MoCl4* → MoCl3* + Cl* on Mo(321) precovered with 7.2 Cl/nm², 1.11 nm² of surface per periodic cell by harmonic transition-state theory on r2SCAN+rVV10//rev-vdW-DF2 (remark: the same calculation in rev-vdW-DF2 missed its lab check on clean surfaces' barriers; the saddle has no imaginary mode on a rigid slab; the layer rearranges into a higher form than its reference, and a lower one may exist; the saddle is mainly another motion than the bond's breaking; may be too fast, as any rise to the separated fragments isn't counted) => decadic logarithm of the reactive sticking coefficient at 300 °C in the absence of blocking by the layer 0.0
Pt-site vacancy on the Si-terminated (110) surface of I4/mmm Pt2Si, lowest-energy termination, no surface reconstruction by RPBE + transition-state theory with r2SCAN vibrations (remark: the same calculation in r2SCAN missed its lab check on pure metals' adatoms) => log10 of the defect diffusion coefficient along [-110] in cm²/s at 300 °C -9.2, base-10 logarithm of the surface mass-transport coefficient δD in cm³ s⁻¹ in the [-110] direction at 100 °C, stoichiometric material -27.3, base-10 logarithm of the surface mass-transport coefficient δD in cm³ s⁻¹ in the [-110] direction at 300 °C, stoichiometric material -21.3, base-10 logarithm of the surface mass-transport coefficient δD in cm³ s⁻¹ in the [-110] direction at 400 °C, stoichiometric material -19.7